| compound | symmetry | case | method | result |
|---|---|---|---|---|
| NiPdSi2 | P2_1/m | - | r2SCAN | electronic DOS in a window of about ±0.4 eV centered on the Fermi energy 0.294 states/eV per atom; G_H 77.59 GPa; VRH-averaged elastic modulus E 202.5 GPa; Poisson's ratio (Voigt–Reuss–Hill average) 0.305; polycrystalline longitudinal sound velocity 6.344 km s⁻¹; transverse acoustic velocity v_T in polycrystalline form 3.362 km s⁻¹ |
| MoPdSe6Zr | Cm | neutral interstitial B, 27-atom cell | OFR2 | electronic DOS in a window of about ±0.4 eV centered on the Fermi energy 0.309 states/eV per atom |
| Zr3Cr8Al | P3m1 | neutral Zr vacancy (next to 12 Cr and 4 Zr), 36-atom cell | r2SCAN | electronic DOS in a window of about ±0.4 eV centered on the Fermi energy 1.042 states/eV per atom |
| K2LaO6Ru | Fm-3m | - | BLYP | electronic DOS in a window of about ±0.4 eV centered on the Fermi energy 0.490 states/eV per atom |